First-principles data

We ran rev-vdW-DF2 on the band of the rock of CH3 bonded to N (the 2nd highest in wavenumber of 3 such; 3 modes per cell) at the reacting site after the step O-H* + Hf(NMe2)4 → O-Hf(NMe2)3* + HNMe2 on Ge(100)-(2×1), with one OH and one H on each dimer, and every OH on the same side of the row (1.3 nm² cell) (remark: not checked against measurements; the product may have lower forms) and found that its IR intensity per cell from the dynamic dipole normal to the surface is 3.0 km/mol.
When the reaction O-H* + HfCp(OMe)3 → O-Hf(C5H5)(OMe)2* + MeOH (HfCp(OMe)3 = (cyclopentadienyl)trimethoxohafnium) on Cu2O(100) with a bridging OH density of 5.6 nm⁻², as a model of the native oxide on Cu (1.43 nm² supercell) is calculated with r²SCAN+rVV10, the d(Hf–O) of the new bond in the product is 1.95 Å.
When an extra hydrogen atom in an interstitial position near the (001) Si/SiO2 boundary (atomistic model 2) (7.3 Å deep in the Si from interface 1, bonds to 2 Si at charge +1 vs. 1 Si at charge -1) is calculated with hybrid DFT (HSE06) (remark: one site in one model), the net spin moment of the cell at charge +1 is 0.00 μ_B, the distance from the H atom to its nearest bonded neighbor, Si, in the +1 charge state is 1.594 Å and the IAO partial charge on H (charge state +1) is -0.13 e.
We ran scalar-relativistic r²SCAN on an isolated pair of neutral Se and Ba atoms (lowest electronic state found, spin-unrestricted) and found that its S² expectation value at an internuclear distance of 0.3 Å is 2.01, its S² expectation value at an internuclear distance of 0.35 Å is 2.01, its S² expectation value at an internuclear distance of 0.4 Å is 0.00, its S² expectation value at an internuclear distance of 0.45 Å is 0.00, its S² expectation value at an internuclear distance of 0.5 Å is 2.00 and its S² expectation value at an internuclear distance of 0.6 Å is 12.01.
We ran DFT (LDA) on monoclinic P21/c ZrO2 doped with 6.25% Ce on the cation sites (zero pressure, one Zr30Ce2O64 SQS) (remark: not checked against measurements) and found that its relative energy (polar Pca2_1 phase = 0) is -25.1 meV per formula unit.
When O3 adsorbed on bare NiSi(010), in the setting Pnma, whose b is the shortest axis (coverage 0.89 per nm², reacted: split into O (on Si) and 2 × O (on Ni and Si), 2 O-O bonds opened) is calculated with vdW-DF2 (remark: not checked against measurements; the thin slab distorts; the surface is metastable, as it has a lower form; other products may be lower), the reaction energy for chemisorption from the gas, with reaction at the surface (negative = exothermic) is -11.75 eV.
We ran DFT (r2SCAN) on Mo (Im-3m) (in shear on (123) along [11-1], other stresses relaxed) and found that its small-strain shear modulus is 135 GPa.
When the aqueous cleavage of the Si-O bond of Si(OSi(OH)3)2F-OSi(OH)3 (a cluster model of SiO2) by HF2⁻ (associative pathway, 3 additional explicit waters, etchant concentration 1 mol/L) is calculated with LC-ωPBE-D3(BJ)/SMD//B3LYP-D4 (remark: this method missed its lab check), the ΔG‡ at 25 °C (maximum rise in G from the reactants or any prior minimum) is 52.1 kJ/mol and the common logarithm of the transition-state theory (TST) rate per bond per second in 1 molar etchant at 25 °C is 3.7.
When N on O's site with added H (charge 0; 1.7 Å into the amorphous InGaZn4O7 from the interface; nearest its centre are H at 0.5 Å, N at 0.5 Å and Zn at 2.0 Å) in a stack of a-Al2O3 on a-InGaZn4O7 is calculated with PBEsol on HSE06 geometries (remark: atoms' shifts narrowly missed their lab check; one small model of the interface; a lower structure may be missing), the defect-induced chemical shift of the zinc 2p binding energy (initial state, one atom, lower-valued of 2 environments at 2.0 Å from the defect centre) is 0.09 eV, the initial-state Zn 2p core-level shift (CLS) in binding energy due to the defect for a single atom at 2.0 Å from its centre (higher in value of 2 inequivalent sites there) is 0.35 eV, the defect-induced Zn 2p core-level binding-energy shift without final-state effects, for an individual atom 2.2 Å from the defect centre is -0.01 eV, the defect-induced Zn 2p core-level binding-energy shift without final-state effects, for an individual atom 2.4 Å from the defect centre is 0.14 eV, the defect-induced O 1s core-level binding-energy shift without final-state effects, for an individual atom 2.5 Å from the defect centre is 0.04 eV and the defect-induced O 1s core-level binding-energy shift without final-state effects, for an individual atom 2.9 Å from the defect centre is -0.11 eV.
We ran rev-vdW-DF2 with HSE06 band edges on interstitial Na (Na_i) in monoclinic hafnium oxide (P2_1/c, No. 14) (chemical potentials referenced to the elemental phases) (remark: a lower state may be missing; not checked against measurements) and found that its defect formation energy at mid-gap is 1.31 eV and its most stable charge state with the Fermi level at midgap is 1 e.
We ran scalar-relativistic r²SCAN on an isolated system of one neutral yttrium atom and one neutral iodine atom (head-on approach along the lowest potential curve found, at the stated c.m. energy) (remark: not checked against measurements) and found that its internuclear separation at closest approach for E = 1 eV is 2.100 Å, its internuclear separation at closest approach for E = 3 eV is 2.020 Å, its internuclear separation at closest approach for E = 10 eV is 1.842 Å, its internuclear separation at closest approach for E = 30 eV is 1.593 Å, its internuclear separation at closest approach for E = 100 eV is 1.260 Å and its internuclear separation at closest approach for E = 300 eV is 0.965 Å.
We ran DFT (r2SCAN) on an O atom (neighbours Zn at 1.98 Å (which has 4 O), In at 2.15 Å (6 O), In at 2.20 Å (6 O); 2.67 Å from the defect) at interstitial H (charge -1; as H on metal; nearest metals Zn at 1.7 Å, In at 1.8 Å, Zn at 2.6 Å, Zn at 3.1 Å and Ga at 3.2 Å) in amorphous In-Ga-Zn-O (In:Ga:Zn = 5:1:3) (remark: such values missed their lab check; a learned potential made the glass; usually not the lowest form at this charge) and found that its ¹⁷O C_Q is 5.10 MHz and its quadrupolar asymmetry is 0.22.